formula, method, Si-C distance to the leaving ligand in the reactant [Å], total Wiberg-Mayer bond order to the leaving ligand, relaxed force constant of the bond that breaks [N/m], Bader charge on the leaving ligand in the reactant [e], electronic dissociation energy to unrelaxed fragments [kJ/mol]
gas-phase reaction Si(nBu)(NMe2)3 → Si(NMe2)3 + nBu, PBE0-D3(BJ), 1.875, 0.82, 278, -0.71, 415